Calculations on a (110)-oriented surface of MgCdO$_2$ (space group P4/mmm) (11.5-Å-thick slab) with PW91 yield an electron affinity of 3.86 eV.

With RPBE, we obtain for an isolated sheet of Si$_3$H an electron affinity of 3.67 eV.

As measured, SiO2 (amorphous) has an electron affinity of 0.9 eV (300 K, approximate). With BLYP, we obtain for a (100)-oriented surface of low cristobalite (silicon dioxide) (10.2-Å-thick slab) an electron affinity of 4.73 eV.

Calculations on an isolated sheet of InGaSe$_2$ (space group Cm) (4 monolayers) with HSE06@PBE (remark: doubtful) yield an electron affinity of 3.77 eV.

Calculations on a (001)-oriented surface of sodium thioarsenate (space group P$\bar{4}$2$_1$c) (10.8-Å-thick slab) with rev-vdW-DF2 yield an electron affinity of 4.39 eV.

In the lab, HfO2 (phase not stated) shows an electron affinity of 2.7 eV. With GGA-PBE, we obtain for a (001)-oriented surface of hafnia (space group Pbca) (15.1-Å-thick slab) an electron affinity of 3.83 eV.

Calculations on a (001) film of MgTe (about 12 Å thick) with HSE06@PBE yield an electron affinity of 4.08 eV.

Calculations on a (110)-oriented surface of InGaN$_2$ (space group I$\bar{4}$2d) (3.4-Å-thick slab) with GGA-PBEsol yield an electron affinity of 4.01 eV.

With PBE+D3, we obtain for a (11$\bar{2}$0)-oriented surface of CdMgSTe (space group P3m1) (6.5-Å-thick slab) an electron affinity of 3.37 eV.

Calculations on a (11$\bar{2}$0)-oriented surface of MgZn$_3$S$_2$Te$_2$ (space group P3m1) (10.4-Å-thick slab) with GGA-PBE yield an electron affinity of 3.58 eV.

Calculations on a (11$\bar{2}$0)-oriented surface of Al$_2$PSb (space group R3m) (8.2-Å-thick slab) with rSCAN yield an electron affinity of 4.31 eV.

Calculations on a (010)-oriented surface of CsGeBr$_2$Cl (space group Cm) (4.0-Å-thick slab) with PBE+D3(BJ) yield an electron affinity of 2.64 eV.

With WC, we obtain for the (110) surface of zinc-blende AlP (space group F-43m) (7.8 Å film) an electron affinity of 4.39 eV.

With PBE+D3, we obtain for a (11$\bar{2}$0)-oriented surface of Al$_2$NP (space group R3m) (8.6-Å-thick slab) an electron affinity of 4.30 eV.

Calculations on the (11-20) surface of Ga3Al2As2Sb3 (space group R3m) (4.3 Å film) with LDA yield an electron affinity of 3.95 eV.

With PBE0@PBE, we obtain for the (11-20) surface of NaYF4 (space group R-3m) (3.9 Å film) an electron affinity of 1.10 eV.

With LDA, we obtain for an isolated sheet of Pd$_2$Pt$_2$Br$_7$Cl (remark: doubtful) an electron affinity of 4.96 eV.

With GGA-PBE, we obtain for a (010)-oriented surface of HfSnO$_4$ (space group P2$_1$/c) (4.8-Å-thick slab) an electron affinity of 5.31 eV.

Calculations on the (11-20) surface of Mg4CdS5 (space group R3m) (6.1 Å film) with revTPSS yield an electron affinity of 3.17 eV.

With HSE, we obtain for an isolated sheet of Mo$_2$S$_3$Te an electron affinity of 3.94 eV.

With r²SCAN, we obtain for an isolated sheet of BiSbSeTe$_2$ (remark: doubtful) an electron affinity of 4.75 eV.

As measured, MoS2 (P63/mmc) has an electron affinity of 4 eV. Calculations on an isolated sheet of 3R-molybdenum disulphide (1 layer thick) with r²SCAN yield an electron affinity of 4.26 eV.

Calculations on a (110)-oriented film of gallium(III) phosphide (roughly 12 Å in thickness, outermost P sites occupied by As) with GGA-PBE yield an electron affinity of 3.96 eV.

Calculations on the (010) surface of Al4AsSb3 (space group Cm) (8.6 Å film) with TPSS yield an electron affinity of 4.20 eV.